Computed values

We ran HSE06 on r2SCAN geometries on an O atom (bonded to 2 In and 1 Ga; 3.09 Å from the defect) at an O vacancy (charge 0; the missing O was bonded to 2 In and 1 Ga; nearest metals In at 1.4 Å, Ga at 1.7 Å, In at 2.2 Å, Ga at 3.7 Å and Ga at 3.7 Å) in a-InGaZnO₄ (remark: such values missed their lab check; a learned potential made the glass) and found that its ¹⁷O quadrupole coupling constant (C_Q) is 5.48 MHz.